Calculated properties

1. SiOCH model surface of methylated a-SiO2 (2.8 Si-CH3/nm², 1.4 OH/nm²), imidazole adsorbed, 10 Pa gas pressure, 1.45 nm² cell: transition-state theory on optB88-vdW//r2SCAN+rVV10 (remark: not checked against measurements; one patch of a glass that a learned potential made; the slab may have a lower form) base-10 logarithm of the equilibrium fractional coverage of the intact adsorbate at 250 °C, without reactions -2.4
2. non-crystalline Si3N4 with 4.3 surface NH2 and 4.3 surface NH per square nanometer, Mo(CO)6 adsorbed on a full inhibitor layer of CF3COOH (bound by CF3COOH + NH2* → C2O2F3* + NH3; 3.4 per nm²), less one molecule per cell,, 10 Pa gas pressure, 1.16 nm² cell: transition-state theory on r2SCAN+rVV10 (remark: not checked against measurements; one patch of a glass that a learned potential made; the slab has a lower form; with estimated vibrations) base-10 logarithm of the equilibrium fractional coverage of the intact adsorbate at 250 °C, without reactions -6.7
3. pristine Mo(110), HCOOH adsorbed, 10 Pa gas pressure, 1.12 nm² cell: transition-state theory on rev-vdW-DF2//r2SCAN+rVV10 (remark: this method missed its lab check on desorption) base-10 logarithm of the equilibrium fractional coverage of the intact adsorbate at 250 °C, without reactions 0.0
4. dimerized Si(100)-(2×1) surface saturated with one H atom per dimer atom, HfCl4 adsorbed on a full inhibitor layer of butylphosphonic acid (bound by BuPO3H2 + H* → PC4H10O3* + H2; 5.1 per nm²), 10 Pa gas pressure, 1.18 nm² cell: transition-state theory on rev-vdW-DF2//r2SCAN+rVV10 (remark: not checked against measurements; with estimated vibrations) base-10 logarithm of the equilibrium fractional coverage of the intact adsorbate at 250 °C, without reactions -8.9